Calculated properties

Compound, Symmetry, Method, Bulk modulus B [GPa]
NbMo2WSe8, #25, GFN1-xTB (tight binding), 49